HSE06 hybrid DFT predicts that a (10-10)-oriented Ga3RuCa2 surface [P6_3/mmc] (4.7 Å film) has a D(E) averaged from about 0.2 eV below to about 0.2 eV above EF of 0.482 states/eV per atom.
r²SCAN-L predicts that PbIr2Ge [Pmc2_1] has a D(E) averaged from about 0.4 eV below to about 0.4 eV above EF of 0.497 states/eV per atom.
r2SCAN meta-GGA gives a (110)-oriented CuNiRu2 surface [P4/mmm] (9.0 Å film) a D(E) averaged from about 0.2 eV below to about 0.2 eV above EF of 1.336 states/eV per atom.
DFT (PBEsol) gives Ir6Hf3Sc2Y [Immm] a bulk modulus B of 192 GPa.